formula	theory	remark	thermodynamic threshold energy at 0 K [eV]
gas-phase ion-pair dissociation e⁻ + TeOBr → TeO⁺ + Br⁻ + e⁻	PBE0-D3(BJ)//ωB97X-D3(BJ)	not checked against measurements	8.31